Computed values

formula; space group; system; theory; frequency of the lowest Γ-point optical mode (negative values denote imaginary frequencies) [cm^-1]
Hf3ZrCu4; P4/mmm; -; MACE-MPA-0 (machine-learned potential); 51.00
C28H16S2; P21/c; at p = 4.5 GPa; HSE06+D3(BJ); 32.59
LiBa2AgP2; P-6m2; -; SevenNet-0 (machine-learned potential); 53.74
Zn4AlGaO7; P63/mmc; -; MACE-MPA-0+D3(BJ) (machine-learned potential); 25.89
Zn7S3Te4; R3m; -; SevenNet-0 (machine-learned potential); 18.89
Cd2PbSe2Te; P3m1; -; MACE-MPA-0 (machine-learned potential); 12.43
Ta4OsFe3; P4/mmm; -; PBEsol; 105.0
Ti3HfO; Pm-3m; -; PBEsol; 187.5
L12 YPd3; Pm-3m; -; PBEsol; 128.7
ScTiP2; R-3m; -; MACE-MPA-0 (machine-learned potential); 165.7
C6H8Tl2O4; P-1; -; rVV10; 39.94
Sc4BiTeSeS; P2/m; -; PET-OMAD-S (machine-learned potential); 54.03
Nb4Pb3; I4/mmm; -; PET-OMat-S (machine-learned potential); 39.14
CoPt12Pd3; P4/mmm; -; MACE-MPA-0 (machine-learned potential); 42.46
HfZrPtCo; F-43m; -; HSE06; 94.47
ordered Ga0.5Al0.5P0.5Sb0.5; P3m1; applied [0001]–[11-20] shear of +3.38%; r2SCAN; 56.48